Task: estimate the SevenNet-0 (machine-learned potential) result for MnTe (manganese telluride) (space group P63/mmc) ((0001)-plane biaxial strain: +3.6%, cell clamped out of plane).
Answer: strain-induced change in total energy 15.75 meV/atom and direction-averaged in-plane stress σip (positive for tension) 2.888 GPa

Task: estimate the HSE06@PBE result for RbCl (rubidium chloride) (space group Fm-3m) (constrained to the RbBr lattice).
Answer: calculated energy band gap 5.9 eV
Experiment gives unstrained RbCl (rocksalt, Fm-3m) a band gap of 8.2 eV (80 K, direct, Γ15(3/2)-Γ1 interband threshold, optical absorption).

Task: estimate the DFT-PBEsol result for CdPb3SeTe3 (space group Pmmm) (remark: without LO-TO splitting).
Answer: highest-frequency Γ mode without LO–TO splitting 126 cm^-1

Task: estimate the DFT-PBEsol result for HgPt2Te3 (space group P-3m1) ((0001)-plane biaxial strain: -3%, cell clamped out of plane).
Answer: density of electronic states g(E) within roughly 0.4 eV on either side of the Fermi level 0.246 states/eV per atom, strain-induced change in total energy 22.55 meV/atom and direction-averaged in-plane stress σip (positive for tension) -5.339 GPa